According to r2SCAN, a (0001) slab of trigonal Co2Pt3Ni (space group P-3m1) (6.4 Å film) has a surface energy of 1.15 J/m2.
According to TM, a (100) slab of orthorhombic Pt5Sn (space group Cmmm) (10.0 Å film) (remark: doubtful: it includes the strain energy of another functional's geometry) has a surface energy of 2.01 J/m2.
At the LDA level, a (11-20) slab of wurtzite GaP (space group P63mc) (5.7 Å film) (remark: doubtful: it includes the strain energy of another functional's geometry) shows a surface energy of 0.97 J/m2. As measured, GaP (zinc-blende, F-43m) has a surface energy of 1.9 J/m² ((110) face).
At the MACE-MPA-0 (machine-learned potential) level, a (100) slab of tetragonal MgGa2SiAs4 (space group I-42m) (11.5 Å film) shows a surface energy of 0.96 J/m2.
According to optB88-vdW, a (100) slab of tetragonal Ca6AuAg (space group I4/mmm) (7.8 Å film) (remark: doubtful: it includes the strain energy of another functional's geometry) has a surface energy of 0.61 J/m2.
At the HSE06 level, a (100) slab of tetragonal ordered Ga0.6Al0.4As (space group I-4m2) (4.0 Å film) shows a surface energy of 0.58 J/m2.
At the r2SCAN+SOC level, a (100) slab of orthorhombic AgPSe (space group Pnma) (6.1 Å film) shows a surface energy of 0.20 J/m2.
At the PET-OMat-S (machine-learned potential) level, a (100) slab of tetragonal ordered Sn0.8Ge0.2Te (space group I4) (4.9 Å film) shows a surface energy of 0.22 J/m2.